{"formula": "Ca₂LaTaO₆", "sg": "R3̄, rhombohedral", "case": "(0001) plane strained biaxially by +1.6%", "xc": "PBEsol", "strain energy per atom [meV/atom]": 6.686, "average in-plane stress (tensile positive) [GPa]": 4.608}
{"formula": "Mo₃AsP₂", "sg": "R32, rhombohedral", "xc": "AM05", "calculated electronic band gap [eV]": 0.0}
{"formula": "Cd2Mg2STeSe2", "sg": "Amm2", "xc": "MGGAC", "effective mass of electrons [m₀]": 0.23}
{"formula": "Hf₂Ti₂O", "sg": "P4/mmm, tetragonal", "xc": "MACE-MPA-0 (machine-learned potential)", "modulus of rigidity (Hill average) [GPa]": 49.24, "VRH-averaged elastic modulus E [GPa]": 132.1, "second-order elastic constant C11 [GPa]": 161.8, "second-order elastic constant C12 [GPa]": 133.1, "second-order elastic constant C13 [GPa]": 109.6, "second-order elastic constant C33 [GPa]": 220.6}